DFT results

VMnO4 (space group #63); r²SCAN+U; modulus of elasticity in shear: 41 GPa; Young's modulus of elasticity: 109 GPa
CrCoO4 (space group #63); DFT-r2SCAN; modulus of elasticity in shear: 50 GPa; Young's modulus of elasticity: 125 GPa
La2MgNi9 (space group R3m); DFT-r2SCAN; modulus of elasticity in shear: 50 GPa; Young's modulus of elasticity: 132 GPa
Ag2CeBa2S5 (space group #12); r²SCAN+rVV10; modulus of elasticity in shear: 24 GPa; Young's modulus of elasticity: 62 GPa